## PtPd2Te6 in P-3m1, S substituting for Te (site 2 of 3), 1 in 24
DFT-PBEsol results
electronic density of states near the Fermi level (within about 0.4 eV): 0.440 states/eV per atom

## Sr5SSe4 in I4/mmm
DFT-r2SCAN results
calculated electronic band gap: 2.68 eV

## TiNb2Mn3 in P4/mmm, (110) surface, 6.4 Å film
mBEEF results
remark: doubtful
calculated electronic band gap: 0.00 eV

## ZnPSeS2 in C2/m
r²SCAN+D4 results
effective mass of electrons: 0.27 m0

## Zr2Te in C2/m, (100) facet, 7.6-Å-thick slab
DFT-r2SCAN results
work function φ: 4.00 eV

## ZrTi7Au2Ag2 in I4mm
DFT-r2SCAN results
electronic density of states near the Fermi level (within about 0.4 eV): 0.677 states/eV per atom
mixing enthalpy with respect to P4/mmm Zr4AuAg and P4/mmm Ti4AuAg: 11.75 meV/atom

## Pd4Te5S3 in P3m1, neutral antisite tellurium on the sulfur sublattice (site 3 of 3), supercell of 36 atoms
r²SCAN+rVV10 results
mean radial displacement of the defect's first coordination shell (positive outward): 0.089 Å
maximum displacement of a host atom from its unrelaxed position: 0.217 Å

## GdP in Fm-3m, (110) surface, 10.0 Å film
PBEsol+SOC results
net spin moment: 3.47 μB/atom

## Ti6Al7 in R-3m
DFT (LDA) results
electronic density of states near the Fermi level (within about 0.4 eV): 0.659 states/eV per atom

## Mn2IrN in P-6m2
PBEsol+DMFT results
largest paramagnetic-state d-shell local moment at long times: 0.660 μ_B
highest instantaneous on-site magnetic moment of the d electrons: 2.143 μ_B

## In3PSb2 in P-3m1, germanium atom occupying a phosphorus lattice site, 1 out of 4
DFT-HSE06 results
electronic density of states near the Fermi level (within about 0.4 eV): 0.423 states/eV per atom

## Y6Ag4AlGa in C2/m
vdW-DF3-opt2 results
electronic density of states near the Fermi level (within about 0.4 eV): 0.882 states/eV per atom

## PdPtSb2 in P-3m1
WC results
electronic density of states near the Fermi level (within about 0.4 eV): 0.515 states/eV per atom

## Sc4Pt2CuZn, (11-20)-oriented film, ~9 Å thick ({110} of the parent cubic lattice), outermost Cu replaced by Fe
DFT-PBEsol results
electronic density of states near the Fermi level (within about 0.2 eV): 0.821 states/eV per atom

## Si3C in Cmcm, neutral carbon vacancy, C-rich limit, 32-atom supercell
MACE-MPA-0 (machine-learned potential) results
remark: doubtful: it relaxed to a cell whose proportions differ from the given one's by over 8%
formation energy E_f: 0.93 eV

## Y4HfN5 in I4/m, (110) facet, 21.3-Å-thick slab
DFT (LDA) results
electronic density of states near the Fermi level (within about 0.2 eV): 0.152 states/eV per atom

## Zr8ZnN4 in P-1, neutral zirconium vacancy (site 2 of 2), supercell of 26 atoms
r²SCAN+SOC results
electronic density of states near the Fermi level (within about 0.4 eV): 0.571 states/eV per atom

## Ti4NbN4 in I4/m, neutral antisite titanium on the niobium sublattice, 36-atom cell, chemical potentials of the pure elements
DFT-HSE06 results
remark: doubtful: it includes the strain energy of another functional's geometry
formation energy E_f: -0.74 eV

## Ag2Cu3Al in P2/m
DFT-r2SCAN results
electronic density of states near the Fermi level (within about 0.2 eV): 0.261 states/eV per atom

## Ti2WNi in P4/mmm, (110) facet, 6.6-Å-thick slab
DFT-r2SCAN results
surface energy γ: 2.50 J/m2

## Ca4Cu in Pm-3m, palladium atom occupying a copper lattice site, 1 out of 8
DFT-PBEsol results
remark: doubtful
ΔE_sub: -1.54 eV

## UH2O4 in Cmce, neutral native oxygen interstitial, supercell of 56 atoms
DFT-HSE06 results
calculated maximum gap around the Fermi energy: 3.675 eV
calculated HOMO-LUMO gap: 3.675 eV

## MnCo3Ga4 in P4/mmm, (110) facet, 3.9-Å-thick slab
PBEsol+SOC results
surface energy γ: 1.83 J/m2

## MgCd3S3Se in P3m1, neutral cadmium vacancy (site 3 of 3), supercell of 32 atoms
TASK results
remark: doubtful
net spin magnetization integrated over the cell: 0.111 μ_B
maximum site-projected spin moment: 0.036 μ_B

## HgZn2SSe2 in Cm, (010) facet, 6.0-Å-thick slab
DFT-PBEsol results
surface energy γ: 0.37 J/m2

## RuRh2Pt in I-4m2, (100) surface, 9.5 Å film
r²SCAN+SOC results
surface energy γ: 2.69 J/m2

## Mg4La4Zn3CdIn4 in P-43m
r²SCAN+D3(BJ)+SOC results
calculated electronic band gap: 0.00 eV

## NbMoO4 in I-4m2, (100) facet, 6.0-Å-thick slab
DFT-r2SCAN results
electronic density of states near the Fermi level (within about 0.2 eV): 0.469 states/eV per atom

## ScCu9Ga2 in R-3m, Si substituting for Ga, 1 in 8
DFT-r2SCAN results
ΔE_sub: 0.61 eV

## alpha-GeTe, gold atom occupying a germanium lattice site, 1 out of 16
AM05 results
remark: doubtful: it includes the strain energy of another functional's geometry
ΔE_sub: 1.04 eV

## TiCrAs in P-62m, (10-10) facet, 5.7-Å-thick slab
DFT-PBEsol results
surface energy γ: 2.27 J/m2

## Zr4AuAs in P4/mcc, (101) facet, 4.2-Å-thick slab
DFT-HSE06 results
electronic density of states near the Fermi level (within about 0.2 eV): 0.804 states/eV per atom